According to PET-OMAD-S (machine-learned potential), Ga<sub>2</sub>In<sub>2</sub>BAs<sub>5</sub> in R3m, rhombohedral has a heat of formation of -0.02 eV/atom.
At the DFT (LDA) level, ordered Sc<sub>0.5</sub>Ga<sub>0.5</sub>N in R-3m, rhombohedral shows a heat of formation of -1.55 eV/atom.
At the DFT (LDA) level, ZrMgF<sub>6</sub> in P4/mmm, tetragonal shows a heat of formation of -3.68 eV/atom.
According to DFT (LDA), Cd<sub>3</sub>SiS<sub>2</sub>F<sub>6</sub> in P-3m1, trigonal (remark: doubtful: it includes the strain energy of another functional's geometry) has a heat of formation of -2.05 eV/atom.
According to DFT-PBEsol, Sn<sub>4</sub>AgPd<sub>15</sub> in P4/mmm, tetragonal has a heat of formation of -0.43 eV/atom.
According to DFT-r2SCAN, Hf2MoTiO8 in C222 has a heat of formation of -3.24 eV/atom.
At the DFT-PBEsol level, YScAu2Sn2 in P3m1 shows a heat of formation of -0.85 eV/atom.
According to DFT-PBEsol, AuBaN in C2/c, monoclinic has a heat of formation of -0.41 eV/atom.